DFT results

We ran r2SCAN+D3(BJ)-ATM on Ba3 O8 Ta2 (R-3m, rhombohedral) and found that its mean electronic relative permittivity is 3.479, its long-wavelength refractive index (mean over directions) is 1.865 and its birefringence (extraordinary less ordinary index) is 0.031. When Ag1 Al1 Br6 Rb2 (Fm-3m, cubic) (at the lattice parameters of Rb2AgAlCl6) is calculated with DFT (PBEsol) (remark: doubtful), the mean electronic relative permittivity is 4.485 and the long-wavelength refractive index (mean over directions) is 2.118.